DFT results

Crystal, Space group, Case, Theory, Computed bandgap energy [eV]
trigonal Zr3S5Te, P31m, "nanosheet, 3-layer slab", r2SCAN+D3(BJ), 1.01